{"compound": "wurtzite ZnTe", "space_group": "P63mc", "system": "(10-10) surface, 3.7 Å film", "measured": "ZnTe (cubic, F-43m): electron affinity 3.5 eV", "method": "DFT-PBEsol", "CBM depth below vacuum [eV]": 3.2}
{"compound": "Al3Cu2Co", "space_group": "P4/mmm, no. 123", "system": "neutral vacancy on the Cu sublattice, vs. pure elements, 24 atoms/cell", "method": "MACE-MPA-0 (machine-learned potential)", "energy of formation [eV]": 0.4}